unsupported (110) nanosheet comprising 8 cationic layers of c-HfO2 (Fm-3m), H2O adsorbed on both faces, 2 per 36 Å² on each
functional: r2SCAN+rVV10
remark: not checked against measurements; the film left that phase as it relaxed, and what it became depends on the search
layer-averaged bond length for cation layer 1 (layer 1 outermost, both faces averaged): 2.102 Å
layer-averaged bond length for cation layer 2 (layer 1 outermost, both faces averaged): 2.121 Å
layer-averaged bond length for cation layer 3 (layer 1 outermost, both faces averaged): 2.121 Å
layer-averaged bond length for cation layer 4 (layer 1 outermost, both faces averaged): 2.123 Å

a free-standing (111) film of 5 cation layers cut from monoclinic (P21/c) Hf0.5Zr0.5O2, Hf and Zr in alternate planes, at -3% biaxial strain, bare
functional: r2SCAN+rVV10
remark: not checked against measurements
⟨d_bond⟩ in cation layer 1 from the higher-E_vac face: 2.094 Å
⟨d_bond⟩ in cation layer 2 from the higher-E_vac face: 2.110 Å
⟨d_bond⟩ in cation layer 3 from the higher-E_vac face: 2.111 Å
⟨d_bond⟩ in cation layer 4 from the higher-E_vac face: 2.110 Å
⟨d_bond⟩ in cation layer 5 from the higher-E_vac face: 2.096 Å

a free-standing (001) film of 8 cation layers cut from monoclinic (P21/c) ZrO2, with 2 × (O replaced by 2 F) on each face per 27 Å² cell
functional: r2SCAN+rVV10
remark: not checked against measurements
layer-averaged bond length for cation layer 1 (layer 1 outermost, both faces averaged): 2.094 Å
layer-averaged bond length for cation layer 2 (layer 1 outermost, both faces averaged): 2.147 Å
layer-averaged bond length for cation layer 3 (layer 1 outermost, both faces averaged): 2.144 Å
layer-averaged bond length for cation layer 4 (layer 1 outermost, both faces averaged): 2.144 Å

unsupported (101) thin film of I41/amd anatase TiO2 with a thickness of 4 metal-atom layers, nothing adsorbed on either face
functional: r2SCAN+rVV10
remark: not checked against measurements
layer-averaged bond length for cation layer 1 (layer 1 outermost, both faces averaged): 1.917 Å
layer-averaged bond length for cation layer 2 (layer 1 outermost, both faces averaged): 1.942 Å